MgCd3S3Se in Cm; BEEF-vdW; volume 26.6 Å³ per atom